DFT results

r²SCAN+U predicts that LuCuFeO₄ (space group Cm, #8) has a largest atomic moment of 3.83 μB and a magnetisation of 0.00 T.